Calculated properties

Crystal & Space group & Case & Method & Remark & Result \\
\hline
Pd2Si & #189 & Ni in solid solution, element-rich limits at μ_i = μ_i(pure element) or where a vacancy formation energy reaches zero, other compounds neglected & optB86b-vdW on r2SCAN geometries & not checked against measurements; this route is in doubt & Q_int (equilibrium, Pd-rich, from the most stable site) 2.07 eV; Q_int (equilibrium, Si-rich, from the most stable site) 2.95 eV \\
HfZrO4 & Pc & La on Hf's site next to a vacancy of O, polar orthorhombic phase, Hf and Zr in alternate (001) planes, charge 0, spin 1/2, on the O site with 2 Hf and 1 Zr at a mean 2.11 Å, about C1 symmetry, nucleus: La with 7 O at 2.30 to 2.82 Å, part of the defect, 3.7 Å from the atom with the most spin & PBEsol on HSE06 geometries & - & spin density integrated over the atom's Voronoi cell 0.187 electrons \\